DFT results

## AgScCs2F6 in Fm-3m, neutral native Ag interstitial (Ag_{i}), simulation box of 40 atoms
DD-RSH-CAM results
computed widest gap near the Fermi level: 5.484 eV
computed gap between filled and empty levels: 2.533 eV
net spin moment of the cell: 1 μB
largest spin moment on one atom: 0.113 μB

## CuSe2Cl in P21/c, sheet, 3 layers
r2SCAN+D3(BJ) results
computed band gap: 0.8 eV
measured: bulk CuSe2Cl (P21/c): optical gap 1.6 eV (single crystal, 298 K, spectral reflectance)

## Cd2HgS2Te in Imm2, (100) surface, 12.9 Å film
LDA results
computed smallest direct gap: 0.909 eV

## HgSbAs in R3m, (11-20) surface, 5.8 Å film
HSE06 results
remark: doubtful: it includes the strain energy of another functional's geometry
surface energy: 0.2 J/m2

## Al5InP2Sb4 in Cm, Al-site Ga (Ga_{Al}) (site 2 of 5), with 6.67% gallium
PBEsol results
computed gap between filled and empty levels: 0.187 eV
computed widest gap near the Fermi level: 0.201 eV

## Co3ZrB2 in R-3m
v2-sregTM results
density of states within about 0.4 eV of the Fermi level: 0.543 states/eV per atom

## Zn5Au2Ir in I4/mmm, (100)-oriented surface, 8.0 Å slab
LDA results
remark: doubtful: it includes the strain energy of another functional's geometry
surface energy: 2.0 J/m2

## NiAs-type AlP in #194, Bi-for-Al substitution, 1 in 24
HSE06 results
density of states within about 0.4 eV of the Fermi level: 0.108 states/eV per atom